Computed values

Q: What does hybrid DFT (HSE06) give for the (100) surface of CaPdGa2Ge in I4mm (8.2 Å film) (remark: doubtful: it includes the strain energy of another functional's geometry)?
A: The surface energy per unit area is 0.92 J/m².

Task: estimate the DFT (r2SCAN) result for the (100) face of Pt4Si in P4/nmm (7.9 Å slab) (remark: doubtful).
Answer: density of states within about 0.2 eV of the Fermi energy 0.649 states/eV per atom